r²SCAN+rVV10 predicts that Rb₂HgI₂F₂ (I4/mmm) has a size of the Hg NMR quadrupolar coupling CQ of 209 MHz and a position of the highest-frequency peak in the mercury NQR spectrum of 105 MHz. HSE06 hybrid DFT gives B_{C} in 6H-carborundum (P6₃mc) (Wyck. 2b, frac. coords. 1/3 2/3 0.04) a zero-phonon line energy E_ZPL for capture of an electron by the defect with charge 0 of 2.18 eV, a dFC (electron capture, initial charge state 0) of 0.48 eV, an avg. phonon energy (e⁻ capture at q = 0) of 89 meV, a luminescence band maximum for radiative capture of an electron by the defect with charge 0 of 1.70 eV and a full width at half maximum of the emission band at room temperature for electron capture at charge 0 of 0.50 eV. r²SCAN+rVV10 gives the 197Au Mössbauer spectrum of AuGeSb₂ (I4̄2d) an Au quadrupole splitting of 0.87 mm/s, an electric field gradient Vzz at Au of 8.22 ×10²¹ V/m² and a quadrupole asymmetry parameter for gold of 0.00. r2SCAN meta-GGA gives Ba₄ZrN₄ (P1̄) an electron polaron effective mass of 1.3 m₀.